transition-state theory on rev-vdW-DF2//r2SCAN+rVV10 run on AlN(10-10), with one F on each top Al and one H on each top N, etch step *AlF + *NH + HCl(g) → *AlF-Cl + *NH-H (HCl splitting its H-Cl bond over AlF and NH), 0.93 nm² cell (remark: not checked against measurements) finished: log10 of the forward rate per vacant site (s⁻¹) from the gas at a reactant partial pressure of 1 Torr and 25 °C = -28.8, log10 of the forward rate per vacant site (s⁻¹) from the gas at a reactant partial pressure of 1 Torr and 250 °C = -15.6, log10 of the forward rate per vacant site (s⁻¹) from the gas at a reactant partial pressure of 1 Torr and 600 °C = -8.5, log10 k (k in s⁻¹, reaction from the adsorbed state, 25 °C) = -25.2, log10 k (k in s⁻¹, reaction from the adsorbed state, 250 °C) = -9.7, log10 k (k in s⁻¹, reaction from the adsorbed state, 600 °C) = -1.5
RPBE//rev-vdW-DF2 run on SiBrN(CH₃)₂ on Si-terminated tetragonal MoSi₂(112) (remark: the same calculation in rev-vdW-DF2 missed its lab check) finished: E_form relative to CH₄, NH₃, SiH₄, HBr and H₂ gases = 1.11 eV
LAK on r2SCAN geometries run on amorphous In-Ga-Zn-O (In:Ga:Zn = 3:1:1), O atom (bonded to 2 In and 1 Ga; 3.62 Å from the defect) at an O vacancy holding one H (charge -1; as H on metal; the missing O was bonded to 2 In and 1 Zn; nearest metals In at 1.6 Å, In at 2.1 Å, In at 2.2 Å, Zn at 2.6 Å and Zn at 3.1 Å) (remark: such values missed their lab check; a learned potential made the glass; it may ionize in a larger cell; metals trap two of the electrons, and in HSE06 such forms are almost never as stable as charge +1) finished: ¹⁷O NMR quadrupolar coupling parameter C_Q = 3.94 MHz
r²SCAN run on baddeleyite (O₂Zr), Te_O, O site surrounded by 3 Zr atoms averaging 2.09 Å away, m_tot(q = +1) = 1 μB, m_tot(q = 0) = 0 μB (remark: it has rearranged away from the named sites; one charge is never the lowest (negative U); the host also self-traps holes; such energies were too low in their lab check) finished: photon energy of vertical emission on hole capture at charge 0, if radiative = 1.10 eV, vertical photoionization energy for hole emission from charge state +1 = 2.99 eV
PBE0-D3(BJ)//ωB97X-D3(BJ) run on the gas-phase dissociative ionization e⁻ + FeCp(NH2) → Fe(NH2)⁺ + Cp + 2 e⁻ (remark: not checked against measurements) finished: minimum energy thermochemically required for the reaction at 0 K = 10.72 eV
r²SCAN run on Pca2_1 ZrO₂:(Gd,Ti) with 6.25% Gd and 3.12% Ti on the cation sublattice and 1.56% charge-compensating V_O on the O sublattice, no applied stress, one SQS realization with cell contents Zr₂₉Gd₂TiO₆₃ finished: tr(ε^S)/3 (static, relative) = 29.4, κ along the long axis a (static, fixed strain) = 22.5, static dielectric constant along b at fixed strain = 29.2, static dielectric constant along the polar c axis at fixed strain = 36.4
PBE0-D3(BJ)//ωB97X-D3(BJ) run on the gas-phase ion-pair formation e⁻ + Al(SiMe3)Cl → AlCl⁻ + SiMe3⁺ + e⁻ (remark: not checked against measurements) finished: minimum energy thermochemically required for the reaction at 0 K = 7.17 eV
r2SCAN-D4//ωB97X-D3(BJ) run on loss of H₂O from GeCl₂(OH₂) to give GeCl₂ in the gas phase (remark: not checked against measurements) finished: ΔE_diss(0 K) = 0.57 eV